Calculated properties

crystal & case & functional & remark & result \\
\hline
bond-breaking step RuO₂* → RuO* + O* on iodine-precovered ruthenium (0001), 5.9 I nm⁻² & slab area 1.02 × 10⁻¹⁴ cm² per cell & rev-vdW-DF2 & this method missed its lab check on clean surfaces' barriers; the barrier may be too high, as the path starts above the reactants' lowest state & activation energy (Ea) relative to the adsorbed reactant state 0.37 eV; reverse reaction barrier with respect to separately adsorbed products 0.91 eV; change in transition-state energy from the clean surface, with both energies relative to the gas 1.18 eV \\
reaction Mo((CH3)3CN)(N(CH3)2)* → Mo((CH3)3CN)* + N(CH3)2* on Mo(321) & - & optB88-vdW//rev-vdW-DF2 & the same calculation in rev-vdW-DF2 missed its lab check; a ligand is bound by another atom than usual & activation energy (Ea) relative to the adsorbed reactant state 0.84 eV \\